DFT results

formula & space group & theory & Cu 3d electron count per atom (filled states) & DOS-weighted average of E − E$_{F}$ over occupied Cu 3d states [eV] & Am 6d electron count per atom (filled states) & Am 5f electron count per atom (filled states) & DOS-weighted average of E − E$_{F}$ over occupied Am 5f states [eV] & Se 4p electron count per atom (filled states) \\
\hline
trigonal CuAmSe$_{2}$ & P3m1 & r²SCAN & 9.7 & -2.16 & 2.0 & 6.5 & -0.67 & 4.5 \\